Calculated properties

Crystal	Symmetry	Functional	Remark	ΔE_f [eV/atom]	experimental value
Al4 As2 N1 P1	Pmm2	WC	doubtful: it includes the strain energy of another functional's geometry	-0.55	-
Ni2 Si1 Zr1	P6_3/mmc	PBEsol	-	-0.80	-
Y3Sc2	R-3m	PBEsol	-	0.06	-
Bi1 Nb1 Zr3	C2/m	r²SCAN	-	-0.17	-
Cd2 Ir1 Sr2	C2/m	r²SCAN	-	-0.30	-
In3 Ir2 Ti1 Zr2	Amm2	PBEsol	-	-0.59	-
B20 NiSi	-	optPBE-vdW	-	-0.29	NiSi (Pnma): formation enthalpy -89.6 kJ/mol, or -0.464 eV/atom (298 K)
Ta5Ti2C7	R-3m	BEEF-vdW	doubtful: it includes the strain energy of another functional's geometry	-0.72	-
Nb1 O6 Ta3	P-1	r²SCAN	-	-2.64	-
Ag6 Pd7	R-3m	PBEsol	-	0.05	-
Au1 Co4 Cu5 Hf6	Amm2	PBEsol	-	-0.29	-
Hg1 Rb1	P-1	HSE06	-	-0.22	-